Computed values

When Ra2Ba2O(O2)3 (Cmmm) is calculated with r²SCAN+rVV10, the bulk modulus is 74 GPa.
When VFeSb (F-43m) is calculated with r²SCAN+rVV10, the bulk modulus is 72 GPa.